{"compound": "monoclinic hafnium oxide", "system": "tungsten–oxygen defect pair (W_Hf–O_i), charge 0, atom: O with 1 W at 1.97 Å, 2 Hf at 2.22 to 2.28 Å and 4 O at 2.26 to 2.51 Å, part of the defect", "method": "PBEsol ΔSCF on r2SCAN geometries", "remark": "such values missed their lab check", "O 1s XPS chemical shift vs. the mean of all oxygen sites in the defect-free crystal [eV]": -0.44}
{"compound": "a parallel bilayer of MoSe2 in AbA BcB stacking", "system": "at -2% biaxial strain, sites lettered from the bottom, anions in capitals", "method": "r2SCAN+rVV10", "remark": "not checked against measurements", "theoretical band gap [eV]": 1.46}
{"compound": "hydroxylated monoclinic ZrO2(-111), with 4.5 bridging OH per nm²", "system": "reaction Mo(CO)6 → Mo(CO)5* + CO, 1.33 nm² cell", "method": "ωB97M-V//r2SCAN+rVV10", "remark": "not checked against measurements", "ΔE_rxn (separated reactants → adsorbed products) [eV]": -0.35, "reaction energy between isolated reactants and isolated products [eV]": -0.19, "E_des of the gaseous product [eV]": 0.16}
{"compound": "H-terminated Si(111) (one H per surface Si atom)", "system": "recoil ejection of SiH from the surface, kick 25° from the outward normal at a random open azimuth to the group SiH as a whole, which has 3 Si-Si bonds to the surface and whose Si lies 1.50 Å below the highest atom, 1.15 nm² cell at 0 K, one trajectory after a recoil of 10.03 eV", "method": "r2SCAN molecular dynamics", "change in potential energy ΔU at t = 7.88 fs [eV]": 1.33, "change in potential energy ΔU at t = 15.02 fs [eV]": 3.43, "change in potential energy ΔU at t = 24.85 fs [eV]": 5.54, "change in potential energy ΔU at t = 37.5 fs [eV]": 6.57, "change in potential energy ΔU at t = 52.21 fs [eV]": 6.72, "change in potential energy ΔU at t = 71.81 fs [eV]": 7.47}
{"compound": "the reaction CH3CHC* → CH2CHC* + H* on Si-terminated HfSi(210) (axes b < c < a)", "method": "rev-vdW-DF2", "length of the breaking C-H bond in the transition state [angstrom]": 1.64, "abs(ν_imag) at the TS, rigid slab [cm^-1]": 885, "net Bader charge of the adsorbate at the transition state [e]": -1.73, "E_ZPE(TS) − E_ZPE(IS) [eV]": -0.14}
{"compound": "amorphous InGaZnO4 quenched at 270 K/ps", "system": "O atom (bonded to 1 In, 1 Ga and 1 Zn; 3.48 Å from the defect) at an O vacancy holding one H (charge -1; as H on metal; the missing O was bonded to 2 In and 1 Ga; nearest metals Zn at 1.7 Å, In at 2.0 Å, In at 2.5 Å, Zn at 3.0 Å and Ga at 3.5 Å)", "method": "LAK on r2SCAN geometries", "remark": "such values missed their lab check; a learned potential made the glass; it may ionize in a larger cell; metals trap two of the electrons, and in HSE06 such forms are almost never as stable as charge +1; the sign means little, as η is near 1", "¹⁷O quadrupolar coupling constant C_Q [MHz]": 3.59}
{"compound": "gaseous Si(OH)⁻", "system": "triplet, anion of: hydroxosilicon", "method": "ωB97X-D3(BJ)", "ZPE [eV]": 0.332}
{"compound": "hydroxylated hexagonal La2O3(0001) (10.0 OH/nm²)", "system": "Cl atom (in Cl3Hf; bonded to Hf) of the adsorbed product of the step O-H* + HfCl4 → O-HfCl3* + HCl, surface coverage 0.83 nm⁻²", "method": "HSE06 ΔSCF on r2SCAN+rVV10 geometries", "remark": "its lab check passed, but had no case like this; one of several forms of this termination; the surface is metastable, as it has a lower form; the product may have lower forms; a little less sure, as it converged slowly", "Cl 2p3/2 core-level binding energy (CLBE, from the surface's pre-adsorption vacuum level, aligned to one measured peak) [eV]": 201.99}